Calculated properties

NiPtGeSi (#26) was studied in PBE, where its lattice constant a equals 3.548 Å, its lattice constant b equals 5.998 Å, its lattice constant c equals 5.484 Å, its density equals 10.09 g/cm³, its mean distance to the nearest neighbour equals 2.366 Å and its shortest distance between two atoms equals 2.353 Å. Within PBEsol, a neutral Se-on-Cl antisite in K3BaSe2Cl (P4/mmm) (28-atom cell) is found to have a mean outward shift of the defect site's first shell of neighbours of -0.054 Å and a largest shift of a host atom of 0.061 Å. The (11-20) surface of magnesium scandium gallium oxide MgScGaO4 (#160) (8.2 Å slab) was studied in RPBE, where its electron affinity equals 2.19 eV. Nb3Ta3As5P (#8) was studied in PBEsol, where its computed band gap equals 0.00 eV. Within PBEsol, a neutral Ti vacancy defect (Vac_Ti) (next to 12 Re and 4 Ti) in α-Mn-type Ti5Re24 (29-atom cell, Re-rich growth conditions) is found to have a formation energy of 3.11 eV. The (010) surface of magnesium nickel carbide Mg3NiC4 (#71) (6.5 Å slab) was studied in r²SCAN, where its work function equals 4.02 eV. Within PET-MAD-S 1.6+D3(BJ) (machine-learned potential), ZnCd3Cl6Br2 (P3m1) is found to have a formation energy of -1.35 eV per atom. Within r²SCAN, HfTe2 (hafnium ditelluride) (#164) is found to have a density of states within about 0.2 eV of the Fermi level of 0.228 states/eV per atom and a mean Fermi velocity of 4.727 10⁵ m/s. A (001) film of MgO (about 8 Å thick) was studied in revTPSS, where its electron affinity equals 1.40 eV. InAlPAs (R3m) was studied in PET-MAD-S 1.6 (machine-learned potential), where its volume equals 24.3 Å³ per atom. Within PBEsol, a (110) film of AlN (about 9 Å thick, with Ga for the outermost Al) is found to have a mean distance to the nearest neighbour of 1.985 Å, a height between the outermost atoms of 7.159 Å and a distance from a replaced site to the nearest atom of the rest of the film of 2.023 Å. Within PBEsol, a Ge-on-P substitution (Ge_P) (site 4 of 5) in Ga4In2P5As (#6) (Ge doping level: 10%) is found to have a lattice constant a of 6.931 Å, a lattice constant b of 3.952 Å, a lattice constant c of 9.822 Å, a mean distance from the doped site to its 4 nearest neighbours of 2.435 Å and a change in volume per atom of 1.056 %.